HfSeTe in No. 156, freestanding sheet, 2L by optB88-vdW -> density of states within about 0.2 eV of the Fermi energy 0.207 states/eV per atom